Formula, System, Functional, Remark, Result
"Si(100)-(2×1):H,OH (one OH and one H per dimer, every OH on the same side of the row) after substituting Cl for 1.7 OH per nm²", "periodic surface cell, 1.18 nm² in area", r²SCAN+rVV10, from a provisional projection, "average back-bond ICOHP to Si before surface modification (bonds that stay intact, surface Si that receives 1 added Cl) -5.38 eV; post-modification mean ICOHP of surviving Si-Si back bonds at surface Si bonded to 1 added Cl -5.35 eV"
initially bare β-Si3N4(10-10) surface at an adsorbed Cl coverage of 13.6 nm⁻², "periodic surface cell, 1.32 nm² in area", r²SCAN+rVV10, "a rebuilt layer, which a real surface needn't reach; from a provisional projection", "initial mean ICOHP of the N–Si back bonds that survive modification, for surface N that ends up lifted and bonded to 1 added Cl -10.25 eV; bond-averaged ICOHP after modification between a lifted surface N bound to 1 added Cl and the Si neighbours to which it is still back-bonded -7.60 eV"
"initially bare α-quartz SiO2(0001), closed by siloxane bridges, after adsorbing 0.7 HBr per nm²", 1.44 nm² cell, r²SCAN+rVV10, "a rebuilt layer, which a real surface needn't reach; from a provisional projection", "⟨ICOHP⟩ of intact O–Si back bonds, before modification, surface O sites taking up 1 added H -8.95 eV; final-state average ICOHP of the unbroken back bonds to Si of surface O atoms having 1 added H neighbors -9.46 eV"